When FeSrSi in P4/nmm, tetragonal is calculated with r²SCAN, the maximum magnetic moment on an individual atom is 2.68 μ_B, the Js is 0.00 T, the abs(P(EF)) is 0.0 % and the energy by which FM order is favored over the best competing order is -58 meV per magnetic atom. When CuAuO2 in C2/m is calculated with PBE, the maximum magnetic moment on an individual atom is 0.11 μ_B, the Js is 0.05 T and the abs(P(EF)) is 48 %. When double perovskite WCdBa2O6 is calculated with HSE06, the theoretical E_gap is 4.6 eV. We ran r2SCAN+rVV10 on NH4Br3 in Cm, monoclinic and found that its formation energy is -0.4 eV atom⁻¹.